First-principles data

Within optB88-vdW, Pt4PdAu [P2/m] (remark: doubtful: it includes the strain energy of another functional's geometry) is found to have a mixing energy relative to Pt2Pd and Pt2Au in the I4/mmm structure of -6.175 meV per atom.